Simulation summary

1. amorphous SiO2 with 4.1 OH per nm², reaction O-H* + HfCl4 → O-HfCl3* + HCl at a full inhibitor layer of (3-aminopropyl)triethoxysilane (bound by APTES + H* → SiC7H18NO2* + C2H6O; 1.4 per nm²), less one molecule per cell,, 1.45 nm² cell, gas at 10 Pa: transition-state theory on rev-vdW-DF2//r2SCAN+rVV10 (remark: not checked against measurements; one patch of a glass that a learned potential made; the slab has a lower form; with estimated vibrations) Arrhenius activation energy referenced to the adsorbed state at 250 °C 0.76 eV, log10(k/s⁻¹) from the adsorbed state at 250 °C 5.8, log10 of the reverse rate constant in s⁻¹ at 250 °C 12.5, lg of the reactive collision probability at the surface at 250 °C 0.0